Calculated properties

r2SCAN-L predicts that Al2LaZn2 (I4/mmm) has a density of states within about 0.2 eV of the Fermi level of 0.301 states/eV per atom.

r2SCAN predicts that CuIr5 (P4/mmm) has a density of 20.51 g/cm³, a mean distance to the nearest neighbour of 2.669 Å, a lattice constant a of 2.715 Å, a lattice constant c of 11.25 Å and a mean distance from the Cu site to its 12 nearest neighbours of 2.673 Å.